Calculated properties

Formula, Space group, Case, Theory, Result
ZrPt5Ag2, I4/mmm, -, EAM (force field), G_Hill 28.51 GPa; Hill Young's modulus EH 80.68 GPa; elastic constant C11 184.3 GPa; elastic constant C12 150.3 GPa; elastic constant C13 145.6 GPa; elastic constant C33 170.3 GPa
cubic IrRh3, "Pm-3m, No. 221", -, MS2, N(E) within ~0.2 eV of EF 1.195 states/eV per atom; Fermi-surface average of vF 4.979 10⁵ m/s
tetragonal ZrTlAl2, "P4/mmm, No. 123", -, r²SCAN, ΔEf -0.2 eV/atom
HfTa2AlC3, R3m, -, PET-OMat-S (machine-learned potential), bulk modulus B 198 GPa
monoclinic YSc4GaN6, "P2/m, No. 10", "+4.5% uniaxial strain along [100], other dimensions held", r²SCAN, hole effective mass (harmonic mean over directions) 0.411 m_0; ΔE vs. the undeformed cell 24.87 meV/atom; uniaxial stress σ (positive in tension) 14.98 GPa
tetragonal PbMoO4, "I4_1/a, No. 88", at 16 GPa, HSE06, calculated minimum direct band gap 3.094 eV; hole effective mass (harmonic mean over directions) 0.952 m_0
tetragonal HfAg, "P4/nmm, No. 129", -, HSEsol, N(E) within ~0.2 eV of EF 0.413 states/eV per atom; Fermi-surface average of vF 5.867 10⁵ m/s
monoclinic C10H24P2O4, "C2/m, No. 12", "+2% uniaxial strain along [001], other dimensions held", TM, calculated minimum direct band gap 3.415 eV